{"formula": "OH-terminated α-cristobalite SiO2(101) with 4.9 OH nm⁻² as single silanols", "case": "reaction O-Ta(NtBu)(NMe2)2* + NH3 → O-Ta(NtBu)(NH2)(NMe2)* + HNMe2 (co-reactant's ligand exchange; following O-H* + Ta(NtBu)(NMe2)3 → O-Ta(NtBu)(NMe2)2* + HNMe2; the grafted Ta is bonded to one O of the surface), simulation cell of area 1.63 nm²", "xc": "rev-vdW-DF2//r2SCAN+rVV10", "remark": "not checked against measurements", "energy change on reactant adsorption (adsorbed minus separated) [eV]": -0.65, "E(separated products) − E(separated reactants) [eV]": 0.21, "E_rxn at the preferred site among those considered (non-interacting reactants to non-interacting products) [eV]": 0.13, "ΔE (separated reactants → adsorbed products, before desorption) [eV]": -0.37, "E_des of the gas-phase product [eV]": 0.57}
{"formula": "clean Si(111)-(2×2) with adatoms", "case": "reaction PH2C(CH3)3(g) → PH2* + C(CH3)3* (dissociative adsorption; PH2 goes to the Si rest atom and C(CH3)3 to the Si adatom) at an adatom and the nearest rest atom (bare Si and bare Si), surface supercell of 1.54 nm²", "xc": "r2SCAN+rVV10", "remark": "not checked against measurements; the surface has already gained unpaired spins", "energy of adsorption before reaction, with negative values for bound states [eV]": -1.19}
{"formula": "Ge(111), with one H on each top Ge atom", "case": "etch step (*Ge)SiH2(OH) + HF(g) → *GeH + SiH2F(OH)(g) (HF breaking the last Si-Ge back bond), 1.25 nm² cell", "xc": "rev-vdW-DF2//r2SCAN+rVV10", "remark": "not checked against measurements", "energy change on adsorption of the intact reactant (negative if bound) [eV]": -0.40, "E(separated products) − E(separated reactants) [eV]": -1.00, "energy of the adsorbed products relative to the separated reactants [eV]": -1.16, "desorption energy E_des of the volatile product [eV]": 0.16}